Compound	Space group	Case	Theory	Result
InN$_5$Si$_3$	No. 4	-	r²SCAN	formation energy -0.87 eV per atom
Fe$_{10}$S$_{21}$Zn$_6$	No. 8	-	r²SCAN	density 3.69 g/cm³; energy above competing phases 130 meV/atom; cohesive energy 3.73 eV/atom; states at Fermi level 0.27 per eV per atom
Mg$_2$N$_4$SiZn$_2$	No. 61	no spin	r²SCAN	formation energy -0.76 eV per atom
Au$_3$Mn$_2$Si	No. 194	-	r²SCAN	volume 16.9 Å³ per atom
Ca4NiO5	R-3m	-	r2SCAN+U	theoretical least direct gap 3.86 eV
Ga$_3$O$_6$Ti	No. 2	-	r2SCAN+U+rVV10	largest atomic moment 0.69 μB; magnetisation 0.00 T; lead of parallel spins over the best other order -4 meV per magnetic atom
O$_4$TcTi	No. 12	-	r2SCAN+U	volume 10.7 Å³ per atom
N$_4$Nb$_2$Ni	No. 12	-	r²SCAN	magnetic moment 0.00 μB per atom